DFT results

formula  case  theory  remark  core-level C 1s binding-energy shift relative to C bonded to 3 H and N in gaseous Hf(NMe2)4, a mean over 8 such atoms [eV]
amorphous HfO2 with 6.7 OH groups/nm²  C atom (in C6H18HfN3; bonded to 3 H and N; one of 6 alike) of the adsorbed product of the step O-H* + Hf(NMe2)4 → O-Hf(NMe2)3* + HNMe2, areal coverage of 0.84 per square nanometer  HSE06 ΔSCF on r2SCAN+rVV10 geometries  not checked against measurements; one small patch, and a learned potential made the glass; the product may have lower forms  -0.70